Simulation summary

Q: What does r2SCAN meta-GGA give for Ca₃AuSn₃ in #12?
A: The volume is 27.6 Å³/atom.

In experiments on ZnP2 (P21/c), the density is 3.55 g/cm³ (β, monoclinic).
Task: estimate the r2SCAN meta-GGA result for beta-ZnP2 in P21/c.
Answer: theoretical density 3.59 g/cc, E_compound − E_competing phases -121 meV/atom and cohesive energy Ec 3.08 eV per atom

Task: estimate the PBE0 result for FeAl31O48 in R3.
Answer: theoretical density 4.05 g/cc and E_compound − E_competing phases 6 meV/atom

Task: estimate the HSE06 hybrid DFT result for IrSn₃S in #15.
Answer: theoretical bandgap energy 0.44 eV

Q: What does HSE06 hybrid DFT give for BiWSbO₆ in #5?
A: The theoretical bandgap energy is 3.08 eV.

Q: What does r2SCAN meta-GGA give for Pb₂CdTeO₆ in #14?
A: The volume is 14.2 Å³/atom.

Task: estimate the r2SCANh result for CaHfN₂ in #166.
Answer: theoretical bandgap energy 1.46 eV

Task: estimate the r2SCAN meta-GGA result for Mg2InSbN4 in Pmn21.
Answer: bulk elastic modulus 131 GPa

Task: estimate the the study of a defect (r2SCAN, along one configuration coordinate) result for Pt on the Sc site in Y₃ScO₆ in #206.
Answer: FWHM of the defect emission band at 300 K 0.68 eV and Huang–Rhys parameter S of the defect center 48.0

Task: estimate the HSE06 hybrid DFT result for La₂SiO₄(CN₂) in #14.
Answer: theoretical bandgap energy 5.52 eV

Task: estimate the r2SCAN meta-GGA result for Sr₂Rh₃Cu in #166.
Answer: theoretical density 8.07 g/cc, E_compound − E_competing phases -6 meV/atom, cohesive energy Ec 4.22 eV per atom and density of states at the Fermi level 0.60 per eV per atom

Q: What does r2SCAN meta-GGA give for Ag₁₆Cu₈MoP₇Se₃₂ in #1 (remark: the magnetic order is undecided)?
A: The maximum local magnetic moment is 0.68 Bohr magnetons, the μ0M is 0.01 T and the ferromagnetic stabilization energy relative to the lowest competing magnetic order is 0.0 meV per magnetic atom.

Q: What does r2SCAN meta-GGA give for KCrUO₆(NO₃) in #14?
A: The Li intercalation capacity is 54 mAh/g.

Q: What does DFT (PBEsol) give for the (01-2) surface of CoNi7Si8 in P-1 (no spin)?
A: The surface formation energy is 2.15 J/m2.

Q: What does revTPSS give for PdAsSe in P213?
A: The theoretical bandgap energy is 0.00 eV.

Task: estimate the r2SCAN+rVV10 result for Sr₉Sn₃O₂ in #164 (remark: with most of the surface rearranged).
Answer: elongation of the Wulff shape 1, Wulff shape flatness 1.021, percentage area of the main crystallographic form in the equilibrium habit 48 %, Wulff-shape surface energy Σγ_hkl A_hkl/ΣA_hkl 0.68 J/m2, energy of formation of a 5 nm nanocrystal -1.198 eV per atom and degree of sphericity of the equilibrium crystal habit 0.93